B2GP-PLYP-D3(BJ)//ωB97X-D3(BJ) predicts that the gas-phase EI fragmentation GeBr$_{3}$I + e⁻ → [GeBr$_{2}$I]⁺ + Br + 2e⁻ (remark: not checked against measurements) has an E$_{th}$ (thermochemical, 0 K) of 10.88 eV. B2GP-PLYP-D3(BJ)//ωB97X-D3(BJ) gives dissociative electron capture by gaseous MoCl$_{3}$Br to give MoCl$_{3}$⁻ and atomic bromine (remark: not checked against measurements) an E$_{th}$ (thermochemical, 0 K) of 0.56 eV. B2GP-PLYP-D3(BJ)//ωB97X-D3(BJ) predicts that the gas-phase ion-pair formation e⁻ + IrCp(NMe3) → IrCp⁻ + NMe3⁺ + e⁻ (remark: not checked against measurements) has an E$_{th}$ (thermochemical, 0 K) of 8.49 eV. ωB97M-V//ωB97X-D3(BJ) gives the gas-phase dissociative ionization e⁻ + LaCl2(OMe) → LaCl2⁺ + OCH3 + 2 e⁻ (remark: not checked against measurements) an E$_{th}$ (thermochemical, 0 K) of 10.89 eV. ωB97M-V//ωB97X-D3(BJ) predicts that the gas-phase dissociative ionization e⁻ + HfF2(NMe2) → HfF(NMe2) + F⁺ + 2 e⁻ (remark: not checked against measurements) has an E$_{th}$ (thermochemical, 0 K) of 24.11 eV. ωB97M-V//ωB97X-D3(BJ) predicts that the gas-phase dissociative ionization e⁻ + NMe2Pr → CH2NMe2 + C2H5⁺ + 2 e⁻ (parent molecule: N,N-dimethylpropylamine) has an E$_{th}$ (thermochemical, 0 K) of 11.33 eV. B2GP-PLYP-D3(BJ)//ωB97X-D3(BJ) gives the reaction Si(O)H(g) + e⁻ → SiH(g) + O⁻(g) (remark: not checked against measurements) an E$_{th}$ (thermochemical, 0 K) of 4.64 eV. B2GP-PLYP-D3(BJ)//ωB97X-D3(BJ) predicts that the electron-induced cleavage of a free TaF$_{5}$(AsH$_{3}$) molecule into neutral TaF$_{5}$, the AsH$_{3}$⁺ fragment ion and 2 outgoing electrons (remark: not checked against measurements) has an E$_{th}$ (thermochemical, 0 K) of 10.23 eV.